Calculated properties

Calculations on CHCHCHC* dissociation to CCHCHC* + H* at the (0001) surface of ruthenium with harmonic transition-state theory on rev-vdW-DF2 (remark: this method missed its lab check on barriers) yield a log10 of the forward rate constant in s⁻¹ at 200 °C of 10.8, a log10 of the forward rate constant in s⁻¹ at 300 °C of 11.3, a log10 of the forward rate constant in s⁻¹ at 400 °C of 11.6 and a log10 of the site-normalized backward rate constant in s⁻¹ at unit coverages, 300 °C of 8.3.
With harmonic transition-state theory on RPBE//rev-vdW-DF2, we obtain for the reaction MoCl* + H* → Mo* + HCl* on Mo(111) (remark: freeing the products takes more than this barrier; the saddle is mainly another motion than the bond's breaking; a reactant or product has no intact minimum) a log10 of the forward rate coefficient in s⁻¹ per surface site at 200 °C, for unit coverages of the reactants of -12.8, a log10 of the forward rate coefficient in s⁻¹ per surface site at 300 °C, for unit coverages of the reactants of -8.0 and a log10 of the forward rate coefficient in s⁻¹ per surface site at 400 °C, for unit coverages of the reactants of -4.7.